DFT results

With r2SCAN with half a core hole, we obtain for a hydroxyl's O at interstitial H (charge +1) in amorphous-phase In$_{2}$O$_{3}$ (remark: such values missed their lab check; a learned potential made the glass; some sites aren't minima in HSE06; some sites include a lasting rearrangement of the glass) a centre of gravity of the oxygen K-edge absorption spectrum over 528–548 eV, with 1 eV broadening and calibration to the measured peak of ZnO, averaged across 29 sites of 539.78 eV, a center of gravity of the O K-edge absorption spectrum between 528 and 548 eV (broadened by 1 eV, calibrated against the measured peak of ZnO, lowest of 29 sites) of 539.02 eV, a centre of gravity of the oxygen K-edge X-ray absorption from 528 to 548 eV, with 1 eV broadening and the energy scale set by the measured ZnO peak, largest of 29 site values of 540.37 eV, a 1σ of the O K-edge XANES centroid (N = 29 sites) of 0.26 eV, a mean O K-edge centroid energy for O bonded to 2 In (6 sites, 528–548 eV window, 1 eV broadening, calibrated against the experimental ZnO peak) of 539.68 eV and a mean O K-edge centroid energy for O bonded to 3 In (22 sites, 528–548 eV window, 1 eV broadening, calibrated against the experimental ZnO peak) of 539.81 eV.
Calculations on the O atom (of those within 4 Å) whose 1s level changes most at an O vacancy (charge 0) in In-Ga-O in the amorphous phase (In:Ga at. ratio 1:2) with r2SCAN with a full core hole (remark: such values missed their lab check; a learned potential made the glass; some sites may ionize in a larger cell; some sites include a lasting rearrangement of the glass) yield a mean O K-edge centroid energy for O bonded to 3 Ga (4 sites, 528–548 eV window, 1 eV broadening, calibrated against the experimental ZnO peak) of 538.88 eV, a mean O K-edge absorption centroid energy of the 9 O atoms bonded to 2 In and 1 Ga (window 528–548 eV, broadening 1 eV, energy scale calibrated to the measured peak of ZnO) of 538.49 eV, a mean O K-edge absorption centroid energy of the 3 O atoms bonded to 2 In and 2 Ga (window 528–548 eV, broadening 1 eV, energy scale calibrated to the measured peak of ZnO) of 538.55 eV, a mean O K-edge absorption centroid energy of the 14 O atoms bonded to 1 In and 2 Ga (window 528–548 eV, broadening 1 eV, energy scale calibrated to the measured peak of ZnO) of 538.77 eV, an O K-edge XANES onset energy shift with respect to the same atom in the defect-free host, 33-site average of -0.26 eV and an O K-edge absorption onset shift relative to the same atom without the defect, minimum over 33 sites of -0.85 eV.
Calculations on a hydroxyl's O at interstitial H (charge +1) in amorphous phase of In-Ga-Zn-O with 1:3:2 cation stoichiometry with LAK with a full core hole on r2SCAN geometries (remark: such values missed their lab check; a learned potential made the glass; some sites include a lasting rearrangement of the glass) yield a mean O K-edge absorption centroid energy of the 6 O atoms bonded to 1 In and 1 Ga (window 528–548 eV, broadening 1 eV, energy scale calibrated to the measured peak of ZnO) of 539.43 eV, an E$_{centroid}$ (O K-edge XAS, 528–548 eV, 1 eV broadening, calibrated to expt. ZnO peak, avg. of the 4 sites bonded to 1 In + 1 Ga + 1 Zn) of 539.26 eV, a mean O K-edge absorption centroid energy of the 3 O atoms bonded to 1 In and 1 Zn (window 528–548 eV, broadening 1 eV, energy scale calibrated to the measured peak of ZnO) of 539.14 eV, a mean O K-edge absorption centroid energy of the 5 O atoms bonded to 1 In and 2 Zn (window 528–548 eV, broadening 1 eV, energy scale calibrated to the measured peak of ZnO) of 539.30 eV, an O K-edge XANES onset energy shift with respect to the same atom in the defect-free host, 35-site average of 1.89 eV and an O K-edge absorption onset shift relative to the same atom without the defect, minimum over 35 sites of 1.23 eV.